First-principles data

Formula; Symmetry; Method; Result; experimental value
Ti3Co2Al; P4/mmm; r²SCAN; "magnetisation 0.38 T; spin polarisation at Fermi level 64 %"; -
trigonal EuAlTeO6; P312, No. 149; r²SCAN; magnetisation 0.63 T; -
rhombohedral Pu7O12; R-3, No. 148; r²SCAN; "magnetisation 1.30 T; spin polarisation at Fermi level 100 %"; -
cubic SrNi3Pd4O12; Im-3, No. 204; r2SCAN+U; "magnetisation 0.32 T; spin polarisation at Fermi level 77 %"; -
orthorhombic SrEuAl3O7; Cmm2, No. 35; r²SCAN; magnetisation 0.44 T; -
orthorhombic LaZr2Sn; Cmcm, No. 63; r²SCAN; "magnetisation 0.054 T; spin polarisation at Fermi level 8 %"; -
monoclinic Ni2Pd2Pt5; C2/m, No. 12; r²SCAN; "magnetisation 0.35 T; spin polarisation at Fermi level -28 %"; -
BaEuAg2Te2F2; P4mm; r²SCAN; magnetisation 0.43 T; -
orthorhombic Sc2NpPuO8; Cmmm, No. 65; r2SCAN+U; magnetisation 0.36 T; -
La3Ir4Sn4; I-43m; r²SCAN; "magnetisation 0.044 T; spin polarisation at Fermi level 78 %"; -
monoclinic NiI3; C2/m, No. 12; r2SCAN+U+rVV10; "magnetisation 0.16 T; spin polarisation at Fermi level 12 %"; -
Na4Pd3PaO8; C2/m; r²SCAN; "magnetisation 0.055 T; spin polarisation at Fermi level -84 %"; -
monoclinic Bi2MnCl8; C2/m, No. 12; r2SCAN+U+rVV10; magnetisation 0.21 T; -
monoclinic EuGa2O(BO3)2; C2, No. 5; r²SCAN; "magnetisation 0.48 T; spin polarisation at Fermi level 84 %"; -
monoclinic KVO2Cl; P2_1/m, No. 11; r2SCAN+U; magnetisation 0.11 T; -
hexagonal CoNi3Rh3; P6_3/m, No. 176; r²SCAN; "magnetisation 1.07 T; spin polarisation at Fermi level -68 %"; -
KTl2NpBr6; P21/c; r2SCAN+rVV10; magnetisation 0.13 T; -
monoclinic C2H10F10N2Np2; C2/c, No. 15; r2SCAN+rVV10; magnetisation 0.29 T; -
triclinic Ni(UO2)2(AsO4)2·12H2O; P-1, No. 2; r2SCAN+U+rVV10; magnetisation 0.043 T; -
tetragonal NiRhPt; I4mm, No. 107; r²SCAN; "magnetisation 0.66 T; spin polarisation at Fermi level -51 %"; -
tetragonal YSc2MgN; P4/mmm, No. 123; r²SCAN; "magnetisation 0.038 T; spin polarisation at Fermi level -39 %"; -
tetragonal MnPt5Ge; P4/mmm, No. 123; r²SCAN; "magnetisation 0.46 T; spin polarisation at Fermi level 12 %"; -
orthorhombic Sr6Zn2In; Immm, No. 71; r²SCAN; "magnetisation 0.003 T; spin polarisation at Fermi level 4 %"; -
K3PuV2O8; C2/m; r2SCAN+U; magnetisation 0.25 T; -
monoclinic Na2CePaSe4; P2/m, No. 10; r2SCAN+rVV10; "magnetisation 0.16 T; spin polarisation at Fermi level 96 %"; -
Pu2O3; P-3m1; r²SCAN; magnetisation 1.56 T; -
orthorhombic BaPuO4; Pbcm, No. 57; r²SCAN; magnetisation 0.25 T; -
tetragonal Rb4AuO4; I4/m, No. 87; r²SCAN; magnetisation 0.061 T; -
TlCuCoCl4; I-4; r2SCAN+U+rVV10; magnetisation 0.19 T; -
orthorhombic Fe3Co; Cmmm, No. 65; r²SCAN; "magnetisation 2.48 T; spin polarisation at Fermi level -33 %"; Fe3Co (phase not stated): saturation magnetisation 2.504 T (298 K)
tetragonal FePtCu2; I-4m2, No. 119; r²SCAN; "magnetisation 0.83 T; spin polarisation at Fermi level -52 %"; -
monoclinic Fr2Fe3F8; C2/m, No. 12; r2SCAN+U; magnetisation 0.57 T; -